Simulation summary

According to LDA, TiGeO<sub>4</sub> (Immm, no. 71) has a formation energy of -2.58 eV/atom.
According to PBEsol, Bi substituting for Se in HfZrS3Se (P3m1) (1 in 4) (remark: doubtful: it includes the strain energy of another functional's geometry) has a substitution energy of 2.35 eV.
According to PBE, a (001)-oriented surface of rock-salt AgBr (14.6 Å slab) has an electron affinity of 4.63 eV. As measured, AgBr (Fm-3m) has an electron affinity of 3.5 eV (p-type).
According to PBEsol, chernovite (YAsO<sub>4</sub>) has a static dielectric constant of 9.9.
According to MACE-MPA-0 (machine-learned potential), Ga<sub>4</sub>AlSb<sub>2</sub>As<sub>3</sub> (Cm, no. 8) has a formation energy of -0.27 eV/atom.
At the optB88-vdW level, substitutional Ta on the Nb site in NbWS<sub>2</sub>Se<sub>2</sub> (P-6m2, no. 187) (1 out of 4) (remark: doubtful: it includes the strain energy of another functional's geometry) shows a substitution energy of 0.04 eV.
According to EAM (force field), the Fe-Ni compound Fe<sub>4</sub>Ni (Fmmm, no. 69) has a volume of 11.7 Å³/atom.
According to PBEsol, a neutral vacant Ge site in alpha-GeTe (R3m, no. 160) (biaxially strained by -1.5% in the (0001) plane, supercell of 32 atoms, germanium-rich) has a formation energy of 0.54 eV.
At the PBE+D3 level, a (010)-oriented surface of copper tin sulfide (Cu<sub>2</sub>SnS<sub>3</sub>) (Cc, no. 9) (11.4 Å slab) shows an electron affinity of 4.77 eV.
At the PBEsol+D3 level, a (110)-oriented surface of zinc oxide (ZnO) (F-43m, no. 216) (4.8 Å slab) shows an ionization potential of 5.63 eV. Experiment gives ZnO (P63mc) an ionisation energy of 7.82 eV (photothreshold).
At the PBEsol level, sodium lithium molybdenum oxide (NaLiMo<sub>2</sub>O<sub>6</sub>) (R32, no. 155) shows a density of states within about 0.4 eV of the Fermi level of 0.241 states/eV per atom.
At the PBEsol level, a sheet of WO2F2 shows an ionization potential of 8.72 eV.